At the r2SCAN level, a Zn atom (bonded to 4 O; 3.78 Å from the defect) at an O vacancy (charge +2; the missing O was bonded to 2 Ga and 1 Zn; nearest metals Zn at 2.8 Å, Ga at 2.9 Å, Ga at 3.0 Å, Zn at 3.0 Å and Ga at 3.3 Å) in amorphous Ga-Zn oxide (Ga:Zn = 1:2) (remark: not checked against measurements; a learned potential made the glass; includes a lasting rearrangement of the glass; without the cell's charged background, about 0.2 eV higher per unit of positive charge; with the core hole its sign may differ) shows a Zn 1s XPS binding energy shift (initial-state approximation) referenced to the mean of all Zn sites in the defect-free film of -0.01 eV and a change in the atom's initial-state Zn 1s binding energy on introducing the defect of 0.05 eV.
According to PBEsol ΔSCF on r2SCAN geometries, the Ti_Hf–La_Hf pair in ordered Hf0.5Zr0.5O2 in Pc, #7 (polar orthorhombic phase, Hf and Zr in alternate (001) planes, charge -1, atom: Ti with 7 O at 1.81 to 2.58 Å, part of the defect) (remark: such values missed their lab check, which had only other elements) has a Ti 2p core-level binding energy shift relative to substitutional Ti on the Hf site in charge state 0 of -0.31 eV.
At the HSE06 level, the Cd_Mg defect in rocksalt MgO (charge +1, spin 1/2, about D2h symmetry, nucleus: Cd with 6 O at 2.14 to 2.22 Å, part of the defect, 2.14 Å from the atom with the most spin) (remark: the isotropic part lacks core polarization) shows an A_iso(¹¹¹Cd) of 516 MHz and an anisotropic ¹¹¹Cd hyperfine coupling constant b (A∥ = a + 2b) of 61.0 MHz.
According to DD-r2SCAN, Rh on Ge's site in rutile GeO2 in P42/mnm (net spin 2 μB at charge +1 and 1 μB at charge 0) (remark: such barriers missed their lab check, and real ones can be far lower) has a classical h⁺ capture barrier (CCD curve crossing, q_initial = 0) of 0.06 eV and a Marcus hole-capture barrier, q = 0 of 0.05 eV.
At the harmonic transition-state theory on r2SCAN+rVV10//rev-vdW-DF2 level, the reaction Rh(C2H4)2(acac)* → Rh(C2H4)2* + acac* on Rh(111) precovered with 6.4 CH3 per nm² (1.57 nm² cell, acac: acetylacetonate) (remark: the same calculation in rev-vdW-DF2 missed its lab check on clean surfaces' barriers; the barrier may be too high, as the path starts above the reactants' lowest state; the saddle is mainly another motion than the bond's breaking; the slab's lower magnetic state isn't used; may be too fast, as any rise to the separated fragments isn't counted) shows a log10 of the forward rate coefficient in s⁻¹ at 200 °C of -4.2, a log10 of the forward rate coefficient in s⁻¹ at 300 °C of -1.7, a log10 of the forward rate coefficient in s⁻¹ at 400 °C of 0.0 and a log10 γ (reaction probability per gas-phase collision with the surface, no blocking by the layer, 300 °C) of -11.2.
According to LAK on r2SCAN geometries, an O atom (bonded to 1 In, 1 Ga and 1 Zn; 2.66 Å from the defect) at an O vacancy (charge +2; the missing O was bonded to 2 In and 1 Zn; nearest metals In at 2.3 Å, Zn at 2.4 Å, In at 2.6 Å, Zn at 2.9 Å and In at 3.1 Å) in a-InGaZnO (In:Ga:Zn = 4:1:1) (remark: such values missed their lab check; a learned potential made the glass) has a ¹⁷O quadrupolar coupling constant C_Q of 4.77 MHz.
According to HISS + transition-state theory with r2SCAN prefactors, interstitial H in amorphous In-W-O with an In/W atomic ratio of 5/1 (mean over sites) (remark: a learned potential made the glass; not checked against measurements) has a common logarithm of the proton jump frequency in s⁻¹ from one O to another over the lowest barrier, charge state +1, at 100 °C of 2.3.
According to rev-vdW-DF2, the band of the O-H stretch of weakly hydrogen-bonded OH bonded to Si (one mode per cell) at the reacting site before the step O-Ru(C5H5)* + H2O + H2O → O-Ru(OH)* + CpH + H2O (earlier: RuCp2 binds at O-H and loses Cp as CpH) on α-cristobalite SiO2(101) surface with 4.9 single silanol groups per nm² (1.6 nm² cell) (remark: such values missed their lab check in r2SCAN+rVV10) has a wave number (harmonic) of 3525 1/cm.
According to LAK on r2SCAN geometries, Hg-doped InP (F-43m, 3.1×10²⁰ cm⁻³, 1.56% of In sites substituted) (periodic array of neutral dopants, at the undoped r2SCAN+rVV10 lattice, no spin-orbit coupling) (remark: not checked against measurements) has a number of mobile holes per impurity atom of 1.
At the optB88-vdW//rev-vdW-DF2 level, the reaction RuCp2* → Ru(cyclo[CCHCHCHCH])(Cp)* + H* on Ru(10-15) precovered with 11.8 H per nm² (1.69 nm² cell) (remark: the same calculation in rev-vdW-DF2 missed its lab check on clean surfaces' barriers; an adsorbate's ring lies on the surface, and has nearly left its metal) shows a forward barrier Ea,fwd, referenced to the adsorbed reactant of 0.52 eV.
At the r2SCAN level, a Ga atom (bonded to 4 O at 1.86 to 1.87 Å) in amorphous indium-gallium oxide (1:5 In:Ga) (defect-free, quenched sample 8) (remark: such values missed their lab check; a learned potential made the glass) shows a ⁷¹Ga quadrupole coupling C_Q (eQV_zz/h) of -15.4 MHz and an EFG tensor asymmetry of 0.37.
At the HSE06-D3(BJ)//r2SCAN+rVV10 level, the reaction SiH3(NiPr2) → SiH3* + NiPr2* (dissociative adsorption) on bare GaN(10-10) (0.99 nm² cell) shows a computed thin-slab band gap with surface states for the starting surface of 2.82 eV, a vacuum-referenced highest occupied level of the unreacted slab of -6.30 eV and a slab LUMO energy relative to vacuum before the reaction step of -3.49 eV.
At the LAK on r2SCAN geometries level, a Ga atom (bonded to 5 O; 3.56 Å from the defect) at an O vacancy holding two H (charge +2; as one H on metal and a hydroxyl; the missing O was bonded to 1 In, 2 Ga and 1 Zn; nearest metals Ga at 1.8 Å, Ga at 2.3 Å, In at 2.4 Å, Zn at 2.8 Å and Ga at 3.4 Å) in a-InGaZnO (In:Ga:Zn = 2:3:1) (remark: such values missed their lab check; a learned potential made the glass) shows a ⁷¹Ga quadrupole coupling C_Q (eQV_zz/h) of 12.9 MHz.
At the LAK on r2SCAN geometries level, an O atom (bonded to 1 In and 3 Zn; 3.15 Å from the defect) at an O vacancy holding two H (charge +2; as one H on metal and a hydroxyl; the missing O was bonded to 2 In and 1 Zn; nearest metals Zn at 1.9 Å, In at 2.0 Å, In at 2.0 Å, In at 3.2 Å and Zn at 3.9 Å) in amorphous indium-zinc oxide (1:2 In:Zn) (remark: such values missed their lab check; a learned potential made the glass) shows a ¹⁷O quadrupolar coupling constant C_Q of 3.10 MHz.
According to rev-vdW-DF2, the reaction Al(N(CH3)2)* → Al* + N(CH3)2* on Al/Rh-terminated RhAl(110) precovered with 4.0 Cl per nm² (1.01 nm² cell) (remark: this method missed its lab check on clean surfaces' barriers; the barrier may be too high, as the path starts above the reactants' lowest state; the layer rearranges into a higher form than its reference, and a lower one may exist) has a forward barrier Ea,fwd, referenced to the adsorbed reactant of 1.62 eV and a coverage-induced shift of the transition-state energy from its clean-surface value, both relative to the gas phase of 0.50 eV.
According to r2SCAN, the P_Te–Cl_Te pair in cubic ZnTe (charge 0, Cs symmetry, atom: the defect's P, with 4 Zn as neighbours) has an on-site force constant along the stiffest axis (all other atoms fixed) of 12.8 eV/Å², a middle eigenvalue of the on-site force-constant matrix with all other atoms held fixed of 11.3 eV/Å² and a minimum principal value of the onsite force-constant tensor Φii (all other atoms clamped) of 9.38 eV/Å².
According to ωB97M-V/SMD//B3LYP-D4, the wet chemical oxidation of the Ge-Si bond in SiGe (cluster model Ge(OH)3-SiH3) by aqueous H2SO5 (3 further explicit waters, etchant at 1 mol/L, its parts already together, multistep oxidation) (remark: this method missed its lab check; ωB97M-V's barriers for Ge and SiGe are far above those from measured etch rates) has a gas-phase electronic contribution to ΔG‡ at 25 °C of -60.7 kJ/mol, a solvation part of ΔG_act (continuum model, T = 25 °C) of 68.0 kJ/mol, a ZPE contribution to ΔG‡ at 25 °C of 4.2 kJ/mol, a thermal enthalpy contribution to the Gibbs free energy of activation at 25 °C of -3.8 kJ/mol and an entropic component of the activation free energy (−TΔS, 25 °C) of 62.3 kJ/mol.
According to r2SCAN on r2SCAN+rVV10 geometries, a surface O atom (bonded to H and 3 La; 0.3 Å below the adsorbate-free surface's top heavy atom) beside the adsorbed product of the step O-H* + TaCl5 → O-TaCl4* + HCl on hexagonal La2O3(0001) hydroxylated to 10.0 OH groups/nm² (coverage 0.83 per nm²) (remark: one of several forms of this termination; the surface is metastable, as it has a lower form; the product may have lower forms) has a ground-state QTAIM charge of O of -1.36 e.
At the BEEF-vdW on rev-vdW-DF2 geometries level, an ordered monolayer of the phosphonic acid C8H19O3P (R-PO(OH)2 → RPO3H* + ½ H2, R = octyl) on adsorbate-free Nb(110) surface (3.72 molecules per nm², 2 per cell) (remark: this kind of calculation missed its lab check; such changes were mostly too negative) shows a work function shift ΔΦ on coating of -1.91 eV.
At the HSE06 ΔSCF on r2SCAN+rVV10 geometries level, an N atom (in BClH3N2; bonded to 2 H and N; donating an H bond to N) of the adsorbed product of the step N-BCl2* + N2H4 → N-BCl(NHNH2)* + HCl (earlier: BCl3 binds at N-H and loses Cl as HCl) on NH2- and NH-covered beta-phase Si3N4(0001) (6.0 and 6.0 per nm², respectively) (coverage 0.67 per nm²) (remark: not checked against measurements; the product may have lower forms) shows a N 1s binding energy minus that of N bonded to 2 H and N in gaseous N2H4 of -2.44 eV.
At the TASK level, interstitial H near the interface of SiO2 on relaxed Si0.5Ge0.5(001) (8.6 Å into the Si0.5Ge0.5 from interface 1, bonded to 2 Si at charge +1, bonded to 1 Si at charge -1) (remark: one site in one model; a metastable level in HSE06; the same calculation in HSE06 missed its lab check) shows a +1/0 trap level above the Si0.5Ge0.5 valence band edge of 0.49 eV and a 0/-1 trap level above the Si0.5Ge0.5 valence band edge of 0.04 eV.
At the HSE06 level, the Cu_Al defect in rhombohedral perovskite LaAlO3 (net spin 1 μB at charge -1 and 0 μB at charge -2) shows a ΔQ (-1/-2) of 3.44 amu^½ Å and a ΔR_max between charge states -1 and -2 of 0.15 angstrom.
According to LAK on r2SCAN geometries, an O atom (bonded to 2 Ga and 1 Zn; to 1 In, 2 Ga and 1 Zn without the defect; 2.85 Å from the defect) at interstitial H (charge +1; as a hydroxyl; nearest metals Ga at 2.3 Å, Ga at 2.4 Å, In at 2.8 Å, Ga at 2.9 Å and In at 3.0 Å) in a-InGaZnO (In:Ga:Zn = 1:2:1) (remark: such values missed their lab check; a learned potential made the glass; includes a lasting rearrangement of the glass) has a ¹⁷O quadrupolar coupling constant C_Q of 4.77 MHz.
According to r2SCAN, a Zn atom (bonded to 4 O; 3.73 Å from the defect) at interstitial H (charge +1; as a hydroxyl; nearest metals Zn at 2.3 Å, Zn at 2.3 Å, Zn at 2.5 Å, Zn at 2.6 Å and Zn at 2.6 Å) in amorphous gallium-zinc oxide (1:5 Ga:Zn) (remark: such values missed their lab check; a learned potential made the glass; the sign means little, as η is near 1) has a ⁶⁷Zn quadrupolar coupling constant C_Q of 30.1 MHz and an EFG tensor asymmetry of 0.98.
According to r2SCAN, an O atom (bonded to 2 In, 1 Ga and 2 Zn; to 1 In, 1 Ga and 2 Zn without the defect; 2.61 Å from the defect) at interstitial H (charge +1; as a hydroxyl; nearest metals Zn at 2.4 Å, Ga at 2.5 Å, In at 2.7 Å, In at 2.7 Å and In at 3.0 Å) in a-InGaZnO (In:Ga:Zn = 5:1:6) (remark: not checked against measurements; a learned potential made the glass; includes a lasting rearrangement of the glass; without the cell's charged background, about 0.2 eV higher per unit of positive charge; with the core hole its sign may differ) has an O 1s XPS binding energy shift (initial-state approximation) referenced to the mean of all O sites in the defect-free film of 0.15 eV and a change in the atom's initial-state O 1s binding energy on introducing the defect of -0.23 eV.
At the optB88-vdW//rev-vdW-DF2 level, the surface reaction SiH3CH3* → SiH2CH3* + H* on nickel-terminated δ-Ni2Si(100) (axes b < a < c) precovered with 13.4 silicon atoms/nm² (1.05 nm² cell) (remark: the same calculation in rev-vdW-DF2 missed its lab check on clean surfaces' barriers; the surface itself rearranges) shows a forward barrier Ea,fwd, referenced to the adsorbed reactant of 0.74 eV, an Ea of the reverse step, with the products adsorbed apart as the reference of 1.90 eV and a transition-state energy referenced to the vapor-phase reactant of 0.28 eV.
According to harmonic transition-state theory on rev-vdW-DF2, the reaction Ni(acac)* + H* → Ni* + Hacac* on Ni/Si-terminated NiSi(010) (axes b < a < c) (Hacac: acetylacetone (enol), acac: acetylacetonate) (remark: this method missed its lab check on barriers; the saddle is only one stage's, and another may be higher; DFT didn't follow the whole path) has a 200 °C forward rate constant per site at unit coverages, log10(k/s⁻¹) of 2.3, a 300 °C forward rate constant per site at unit coverages, log10(k/s⁻¹) of 4.5, a 400 °C forward rate constant per site at unit coverages, log10(k/s⁻¹) of 6.1 and a log10 of the backward rate constant in site⁻¹ s⁻¹ at 300 °C and unit coverages of 1.9.
At the PBE0-D3(BJ)//ωB97X-D3(BJ) level, the gas-phase conversion of BBr3 to BBr2OCH(CH3)2 via protonolysis by CH3CH(CH3)OH with release of HBr shows a 298 K reaction enthalpy of -78.5 kJ/mol.
At the HSE06 level, F on C's site next to Sc on Si's site in 4H-SiC in P63mc (4H polytype, charge +1, spin 1/2, on the hexagonal site of C and the quasi-cubic site of Si, about Cs symmetry, nucleus: Sc with 4 C at 2.08 to 2.94 Å and 1 F at 2.12 Å, part of the defect, 3.0 Å from the atom with the most spin) (remark: transition-metal guests' couplings missed their lab check) shows an A(⁴⁵Sc) principal value of smallest magnitude of 48.9 MHz, a scandium-45 principal hyperfine parameter of second-largest magnitude of 53.8 MHz, a scandium-45 principal hyperfine parameter of greatest magnitude of 86.1 MHz and a core-polarisation contribution to A_iso(⁴⁵Sc) of -7.79 MHz.
According to r2SCAN+rVV10, the reaction Sn (adatom) + Si (top layer) → Sn (top layer) + Si (adatom) (an adatom's exchange into the top layer) on bare Si0.5Ge0.5(001)-2×1 surface, epitaxially strained to silicon (−2.0%) (2.36 nm² cell) (remark: not checked against measurements; one random arrangement of the alloy) has a ΔrE of 0.62 eV and a best-site reaction energy to the product, among the sites sampled of 0.49 eV.
According to r2SCAN+rVV10, O-deficient, Zn-doped monoclinic Hf0.5Zr0.5O2 (P21/c), 3.12% of cation sites holding Zn and 1.56% of O sites empty for charge neutrality (clamped to the polar phase's (111) plane at +2% biaxial strain, in its own lowest orientation, one quasi-random Zr16Hf15ZnO63 cell) has an ECN(O) of 3.4 and an average bond length of O of 2.127 angstrom.
According to PBEsol, Mn_6 cluster on 1L-MoS2 (lowest form found, unreacted with the surface) (remark: the same calculation in r2SCAN+rVV10 missed its lab check) has a binding energy per atom relative to isolated adatoms (positive = bound) of 0.98 eV and an energy to remove one atom from the cluster as an isolated adatom of 1.23 eV.